When W-decorated Σ5 (310)[001] symmetric tilt GB in face-centred cubic Cu (Cu-site substitution, solute areal density 1.24 nm⁻²) is calculated with LAK + Landauer transport (remark: the same calculation in r2SCAN missed its lab check on pure metals' clean boundaries; may not be converged), the specific resistance added to the clean boundary's is 0.252 fΩ m², the specific resistance is 0.409 fΩ m², the mean electron reflection probability is 31.8 % and the Landauer conductance per area is 0.7770 ×10¹⁵ S/m².